DFT results

CrCoGeO6 (space group P4_2nm, #102) was studied in r²SCAN+U, where its size of the Cr NMR quadrupolar coupling C_Q equals 23.1 MHz, its highest pure quadrupole resonance frequency of chromium equals 13.0 MHz, its electric field gradient (EFG) V_zz at germanium nuclei equals -2.09 ×10²¹ V/m², its η_Q(Ge) equals 0.78, its size of the Ge NMR quadrupolar coupling C_Q equals 9.91 MHz and its highest pure quadrupole resonance frequency of germanium equals 1.57 MHz.

Within r²SCAN+rVV10, Na4SrSi2Te6 (space group C2) is found to have an effective mass of holes in the b direction of 1.4 m₀, a hole mass 4° off the bc-plane normal of 1.7 m₀ and a m_h* (4° from c) of 3.5 m₀.